CdZnCs$_4$Sb$_2$H$_2$ (Pm, No. 6), [001] axis strained uniaxially by +0.5% | PBEsol0 | computed bandgap: 2.5 eV
Pt$_2$Ni$_4$Fe$_6$Mn$_3$ (P$\bar{1}$, No. 2) | DFT (PBEsol) (remark: doubtful) | computed bandgap: 0.0 eV